DFT results

| crystal | system | theory | remark | E_surf [J/m^2] |
|---|---|---|---|---|
| MoPt2-type VNi2(001) surface | thickness t = 11.4 Å | DFT-PBEsol | doubtful: it includes the strain energy of another functional's geometry | 3.02 |